Simulation summary

cubic boron nitride, diffusion of interstitial F, path: the lowest for long-range travel, charge +1 by HSE06 (remark: depends on the cell's size; not checked against measurements) => migration energy barrier 1.85 eV, ΔVm (> 0 if the migration barrier rises under compression) 2.6 Å3, minimum ∂Em/∂ε_biax over orientations, (001) plane, tensile strain positive -146 meV/%, strain derivative of the migration barrier for biaxial strain in the (001) plane (tensile positive), maximum over orientations -9 meV/%, min. dE_m/dε over orientations (uniaxial stress ∥ [110], tensile ε > 0) -182 meV/%, upper limit over orientations of the slope of hopping barrier versus tensile strain, uniaxial loading along [110] 174 meV/%
p(2×2)-O/Ir(111) (0.25 ML, fcc hollow), C atom (in C2H5Zn; bonded to 3 H and C) of reacted ZnEt2 (split into C2H5Zn (on Ir) and C2H5 (on Ir)), coverage 0.98 × 10¹⁴ cm⁻² by RPBE ΔSCF on r2SCAN+rVV10 geometries (remark: its lab check passed, but had no case like this; other products may be lower) => BE(C 1s) relative to the Fermi edge with single-line experimental calibration 283.75 eV
gaseous pyridine, C atom (bonded to H and 2 C; the higher in binding energy of 2 such), molecule in isolation by RPBE ΔSCF on r2SCAN+rVV10 geometries => C 1s core ionization energy (vacuum-level reference, calibrated using one measured peak) 290.90 eV, carbon 1s core-electron binding energy shift (ΔCEBE) from C bonded to 4 H in gaseous CH4 0.06 eV
isolated Y atom on defective free-standing ML 1H-WS2 (one V_S, upper S sublayer), activated state for permeation through the membrane by r2SCAN+rVV10 => sheet distortion energy (E_dist) 8.43 eV